At the r²SCAN level, F6LiV in C2/m, No. 12 shows a mass per unit volume of 2.82 g cm⁻³.